Simulation summary

At the rev-vdW-DF2 level, W(CH3C(CH2)(CH3)N)((CH3)3CN)(N(CH3)2)2 adsorbed on W(110) shows a longest W-N bond length in the adsorbate of 2.44 Å and a longest C-N bond length in the adsorbate of 1.48 Å.